First-principles data

wurtz-stannite Cu2MgS4Si
functional: r2SCAN's bands fitted to HSE06's (with spin-orbit coupling)
E_CBM − E_VBM of the bands used (HSE06+SOC): 3.12 eV

Be4Te3Se [P-4m2]
functional: r2SCAN's bands fitted to HSE06's (with spin-orbit coupling)
E_CBM − E_VBM of the bands used (HSE06+SOC): 2.30 eV

stannite-type CdCu2SiTe4
functional: r2SCAN's bands fitted to HSE06's (with spin-orbit coupling)
E_CBM − E_VBM of the bands used (HSE06+SOC): 1.13 eV

magnesium antimonate (MgSb2O6) [P4_2/mnm]
functional: r2SCAN's bands fitted to HSE06's (with spin-orbit coupling)
E_CBM − E_VBM of the bands used (HSE06+SOC): 3.31 eV

CdGaSbTe [Pca2_1], temperature: 600, bands: hse06, carriers: holes, doping: 19
functional: r2SCAN's bands fitted to HSE06's (with spin-orbit coupling)
E_CBM − E_VBM of the bands used (HSE06+SOC): 0.98 eV

BeCd4In2Te8 [I-4m2], temperature: 300, bands: hse06, carriers: electrons, doping: 19
functional: r2SCAN's bands fitted to HSE06's (with spin-orbit coupling)
E_CBM − E_VBM of the bands used (HSE06+SOC): 1.25 eV

Ag2GeMgSe4 [I-4]
functional: r2SCAN's bands fitted to HSE06's (with spin-orbit coupling)
E_CBM − E_VBM of the bands used (HSE06+SOC): 1.55 eV

chalcopyrite silver gallium telluride
functional: r2SCAN's bands fitted to HSE06's (with spin-orbit coupling)
E_CBM − E_VBM of the bands used (HSE06+SOC): 0.99 eV

Cu2GeS2Te2Zn [Pmn2_1]
functional: r2SCAN's bands fitted to HSE06's (with spin-orbit coupling)
E_CBM − E_VBM of the bands used (HSE06+SOC): 1.35 eV

InSbTe3 [R3m]
functional: r2SCAN's bands fitted to HSE06's (with spin-orbit coupling)
E_CBM − E_VBM of the bands used (HSE06+SOC): 0.12 eV

GeK2Se3 [P-1]
functional: r2SCAN's bands fitted to HSE06's (with spin-orbit coupling)
E_CBM − E_VBM of the bands used (HSE06+SOC): 2.60 eV

Ag2GeMgO4 [I-4]
functional: r2SCAN's bands fitted to HSE06's (with spin-orbit coupling)
E_CBM − E_VBM of the bands used (HSE06+SOC): 1.92 eV

As3Ga3In2S3 [P31m], temperature: 900, bands: hse06, carriers: electrons, doping: 19
functional: r2SCAN's bands fitted to HSE06's (with spin-orbit coupling)
E_CBM − E_VBM of the bands used (HSE06+SOC): 1.53 eV

Mg2In2Se5 [P-3m1]
functional: r2SCAN's bands fitted to HSE06's (with spin-orbit coupling)
E_CBM − E_VBM of the bands used (HSE06+SOC): 1.32 eV

AlCdSbSe [R3m]
functional: r2SCAN's bands fitted to HSE06's (with spin-orbit coupling)
E_CBM − E_VBM of the bands used (HSE06+SOC): 1.06 eV

aluminum monosulfide (AlS) [P6_3/mmc]
functional: r2SCAN's bands fitted to HSE06's (with spin-orbit coupling)
E_CBM − E_VBM of the bands used (HSE06+SOC): 2.00 eV

Ag2ZnSiS4 [Pc]
functional: r2SCAN's bands fitted to HSE06's (with spin-orbit coupling)
E_CBM − E_VBM of the bands used (HSE06+SOC): 2.92 eV

Cu2InAlTeS3 [P1]
functional: r2SCAN's bands fitted to HSE06's (with spin-orbit coupling)
E_CBM − E_VBM of the bands used (HSE06+SOC): 1.66 eV

Mg3Te4Zn [P-43m]
functional: r2SCAN's bands fitted to HSE06's (with spin-orbit coupling)
E_CBM − E_VBM of the bands used (HSE06+SOC): 2.53 eV

AlGaSb2 [R3m]
functional: r2SCAN's bands fitted to HSE06's (with spin-orbit coupling)
E_CBM − E_VBM of the bands used (HSE06+SOC): 0.98 eV

AgInTe4Zn2 [I-42m]
functional: r2SCAN's bands fitted to HSE06's (with spin-orbit coupling)
E_CBM − E_VBM of the bands used (HSE06+SOC): 1.28 eV

Ca9O2Sn3 [P-3m1]
functional: r2SCAN's bands fitted to HSE06's (with spin-orbit coupling)
E_CBM − E_VBM of the bands used (HSE06+SOC): 0.52 eV

HgMgTe2 [I-42d], temperature: 600, bands: hse06, carriers: holes, doping: 19
functional: r2SCAN's bands fitted to HSE06's (with spin-orbit coupling)
E_CBM − E_VBM of the bands used (HSE06+SOC): 1.29 eV

CaLu2O4 [Pnma]
functional: r2SCAN's bands fitted to HSE06's (with spin-orbit coupling)
E_CBM − E_VBM of the bands used (HSE06+SOC): 5.32 eV

O20Sn9Ti [C2/m]
functional: r2SCAN's bands fitted to HSE06's (with spin-orbit coupling)
E_CBM − E_VBM of the bands used (HSE06+SOC): 3.36 eV

BiSb3Te6 [R3m], temperature: 600, bands: hse06, carriers: electrons, doping: 19
functional: r2SCAN's bands fitted to HSE06's (with spin-orbit coupling)
E_CBM − E_VBM of the bands used (HSE06+SOC): 0.12 eV

lithium aluminum selenide (LiAlSe2) [Pna2_1]
functional: r2SCAN's bands fitted to HSE06's (with spin-orbit coupling)
E_CBM − E_VBM of the bands used (HSE06+SOC): 4.06 eV

Mg2Te3O8 [C2/c]
functional: r2SCAN's bands fitted to HSE06's (with spin-orbit coupling)
E_CBM − E_VBM of the bands used (HSE06+SOC): 4.90 eV

chalcopyrite BeSiAs2 [I-42d]
functional: r2SCAN's bands fitted to HSE06's (with spin-orbit coupling)
E_CBM − E_VBM of the bands used (HSE06+SOC): 1.56 eV

BeCu2GeS4 [I-42m]
functional: r2SCAN's bands fitted to HSE06's (with spin-orbit coupling)
E_CBM − E_VBM of the bands used (HSE06+SOC): 1.53 eV

AsCdPSi [I2_12_12_1]
functional: r2SCAN's bands fitted to HSE06's (with spin-orbit coupling)
E_CBM − E_VBM of the bands used (HSE06+SOC): 1.83 eV

bismuth indate (BiInO3) [Pna2_1]
functional: r2SCAN's bands fitted to HSE06's (with spin-orbit coupling)
E_CBM − E_VBM of the bands used (HSE06+SOC): 3.75 eV